Q: What does DFT-HSE06 give for oxygen interstitial (O_i) in amorphous In-Zn oxide with In:Zn = 2:1 (at a site where it rests at charge 0 as a peroxide ion, with O bonded to In at 2.16 Å, In at 2.36 Å, In at 2.43 Å, In at 2.57 Å, and O bonded to In at 2.20 Å, In at 2.31 Å, Fermi level at the conduction band minimum, against ½O2) (remark: a learned potential made the glass; not checked against measurements, and a related check on crystals missed; a single hole may be bound too weakly; one site in one model; a lower form of another sort isn't counted)?
A: The formation energy of the defect in the -1 charge state is 0.81 eV.

Q: What does r²SCAN+rVV10 on rev-vdW-DF2 geometries give for an ordered monolayer of the phosphonic acid C11H25O4P (R-PO(OH)2 → RPO3H* + ½ H2, R = 11-hydroxyundecyl) on adsorbate-free Au(111) surface (4.58 molecules per nm², 1 per cell) (remark: this kind of calculation missed its lab check; such changes were mostly too negative; without the herringbone reconstruction)?
A: The WF shift vs. uncoated substrate is -0.77 eV.